HSE06 hybrid DFT predicts that the (110) surface of KHgTlTe (F-43m) (11.3 Å film) (remark: doubtful: the cells may differ in a second way, such as a distortion that only some of them made, so their differences needn't come from the stated change) has a theoretical band gap of 1.67 eV. HSE06 hybrid DFT gives the (0 0 1) surface of TaSi (P2_13, cubic) (10.0 Å film) (remark: doubtful: it includes the strain energy of another functional's geometry) a surface energy of 2.44 J/m2. HSE06 hybrid DFT gives Cs2PdTeO6 (P-3m1) an energy of formation of -1.13 eV/atom. rMS-RPBEl gives Sn incorporated on the Si sublattice (9-fold site) in h-RuScSi (1 in 9) (remark: doubtful: it includes the strain energy of another functional's geometry) a substitution energy of 0.96 eV. SCAN gives a 2D sheet of BiMgSrI (R-3m, rhombohedral) (2 layers) an electron affinity of 3.57 eV. r2SCAN meta-GGA gives Ti incorporated on the Zr sublattice in Al3Zr2 (Fdd2, orthorhombic) (1 in 12) a lattice constant a of 9.567 Å, a lattice constant b of 13.88 Å, a lattice constant c of 5.545 Å, a mean distance from the doped site to its 13 nearest neighbours of 3.050 Å and a change in volume per atom of -1.085 %. r2SCAN meta-GGA gives neutral interstitial Cu in CuYAs2 (C2/m, monoclinic) (32-atom cell, from the pure elements) (remark: doubtful) a defect formation energy of 0.43 eV. r2SCAN+SOC predicts that the (11-20) surface of CuScSe2 (P3m1, trigonal) (11.7 Å film) (remark: doubtful: it includes the strain energy of another functional's geometry) has a surface energy of 0.58 J/m2. MS1 predicts that the (1 0 0) surface of VAgF6 (C2/m, monoclinic) (3.9 Å film) has an electron affinity of 6.28 eV. HSE06 hybrid DFT predicts that the (11-20) surface of NbHfVC3 (P3m1, trigonal) (4.7 Å film) (remark: doubtful: it includes the strain energy of another functional's geometry) has a surface energy of 3.52 J/m2. PBEsol+D3(BJ) predicts that Ge2SiC (Pm, monoclinic) has a density of states within about 0.4 eV of the Fermi level of 0.091 states/eV per atom. HISS gives Ga6Y (P4/nbm, tetragonal) a theoretical band gap of 0.00 eV.